- AlYTe3 [Ama2, orthorhombic]: r2SCAN+rVV10 yttrium 4d occupation number per atom 1.8, aluminum 3p occupation number per atom 1.8, tellurium 5s occupation number per atom 1.7, VBM-referenced center of mass of the occupied Te 5s partial DOS -10.67 eV, tellurium 5p occupation number per atom 4.5, VBM-referenced center of mass of the occupied Te 5p partial DOS -2.03 eV
- AgP2HS6 [C2/c]: DFT-r2SCAN silver 4d occupation number per atom 9.8, VBM-referenced center of mass of the occupied Ag 4d partial DOS -2.80 eV, phosphorus 3p occupation number per atom 2.8, hydrogen 1s occupation number per atom 0.6, VBM-referenced center of mass of the occupied H 1s partial DOS -6.26 eV, sulfur 3p occupation number per atom 4.5
- VN3S2Cl2 [P-1, triclinic]: r2SCAN+rVV10 vanadium 3d occupation number per atom 3.3, VBM-referenced center of mass of the occupied V 3d partial DOS -3.19 eV, nitrogen 2p occupation number per atom 3.6, VBM-referenced center of mass of the occupied N 2p partial DOS -4.17 eV, sulfur 3p occupation number per atom 2.8, VBM-referenced center of mass of the occupied S 3p partial DOS -4.88 eV
- Cu3LaSi2 [C2/m, monoclinic]: DFT-r2SCAN silicon 3p occupation number per atom 3.3, normalized first moment of the occupied Si 3p projected density of states about EF -3.18 eV